Calculated properties

| formula | symmetry | system | theory | remark | result |
|---|---|---|---|---|---|
| SbBPAs | R3m, #160 | - | r2SCAN-L | doubtful: it includes the strain energy of another functional's geometry | heat of formation 0.02 eV atom⁻¹ |
| In3Al2PSb4 | Cm, #8 | applied [010]–[001] shear of +3% | HSE06 | - | calculated E_gap 0.81 eV |